Al12Hf (#225) by GGA-PBEsol => density of states within about 0.4 eV of the Fermi energy 0.416 states/eV per atom
In8IrCu3 (#221) by HSE (remark: doubtful) => density of states within about 0.4 eV of the Fermi energy 0.352 states/eV per atom